Computed values

Formula	Case	Method	Remark	Core-level C 1s binding-energy shift (relative to C on Si's site at charge 0) [eV]
low quartz (SiO2)	C–Cu defect pair (C(O)–Cu(i)), charge -1, atom: C with 3 Si at 1.75 Å, part of the defect	HSE06 ΔSCF on r2SCAN geometries	such values missed their lab check	-11.55